{"compound": "Ir3Ge7", "space_group": "Im-3m", "method": "r²SCAN", "calculated band gap [eV]": 0.00, "experimental value": "band gap 0 eV (a metal, no gap)"}